Calculated properties

[DFT (r2SCAN)] tetragonal TlWCl6 (I-4m2, #119): mass density = 4.16 g cm⁻³, decomposition energy (negative if stable) = 0 meV/atom, atomization energy per atom = 3.35 eV per atom
[r²SCAN+rVV10] Tl5Te2I (I4/mcm): mass density = 8.49 g cm⁻³, decomposition energy (negative if stable) = -34 meV/atom, atomization energy per atom = 2.73 eV per atom
[r²SCANh] Sm3CuSiS7 (P63): mass density = 5.07 g cm⁻³, decomposition energy (negative if stable) = -53 meV/atom [experimental value: density = 5.143 g/cm³ (hexagonal, calculated from X-ray cell)]
[DFT (r2SCAN)] trigonal FeIn2O4(OH) (P3m1, #156): mass density = 5.95 g cm⁻³, decomposition energy (negative if stable) = 31 meV/atom, atomization energy per atom = 4.54 eV per atom